Task: estimate the SevenNet-l3i5 (machine-learned potential) result for Os substituting for Co in Ca2CoNiN2 [Pmmm] (1 in 4).
Answer: substitution energy 0.70 eV